DFT results

Bi2Sb4Se3Te6, Sn substituting for Sb (site 1 of 2) in a sheet, 12.5% Sn
functional: HSE06
remark: doubtful: the k-mesh, or the interpolation on it, may be too coarse
WF: 5.15 eV

ordered Hf0.2Zr0.8N (001) (I4/m, No. 87), 4.5 Å thick layer
functional: vdW-DF-C09
WF: 2.04 eV

ScNbS4 (P2/m), sheet, 2 layers
functional: PBE+D3(BJ)
WF: 6.11 eV

ReSb4 (010) (P-1, No. 2), 12.9 Å thick layer
functional: optB88-vdW
WF: 4.64 eV

α-MoSi2 (I4/mmm), (001) surface, 7.8 Å film
functional: PBEsol
WF: 4.46 eV
experiment: MoSi2 (I4/mmm): work function 4.73 eV

hcp cobalt (0001), 11.9 Å thick layer
functional: PBE
WF: 5.02 eV
experiment: work function 5.2 eV (single crystal, (0001) face, angle-resolved photoemission)

Ca2SnGe (Amm2), (010) surface, 9.3 Å film
functional: r2SCAN
WF: 3.53 eV

PdNiGe2 (100) (Pmn21, No. 31), 5.3 Å thick layer
functional: r2SCAN
WF: 4.41 eV

ordered Zr0.5Ti0.5Si2 (010) (Amm2, No. 38), 7.2 Å thick layer
functional: PBEsol
WF: 4.18 eV

WC-type tungsten mononitride (11-20), 5.7 Å thick layer
functional: PBE
WF: 4.42 eV
experiment: WN (phase not stated): work function 5 eV (capacitor top electrode material)

ordered W0.5Mo0.5Te2 (Pm, No. 6), 2D form, 1L
functional: optB88-vdW
WF: 4.65 eV

PtPdGeSi (Pmn21), (100) surface, 7.1 Å film
functional: PBEsol
WF: 4.77 eV